First-principles data

Crystal	Symmetry	Case	Theory	Result
SiC	Imm2, No. 44	neutral C vacancy (V_C) (site 3 of 3), 30-atom cell	GFN1-xTB (tight binding)	DOS within ~0.4 eV of E_F 0.101 states/eV per atom
In2Ga2AlP5	R3m	(11-20) surface, 8.0 Å film	PET-OMat-S+D3(BJ) (machine-learned potential)	surface energy σ 0.88 J/m2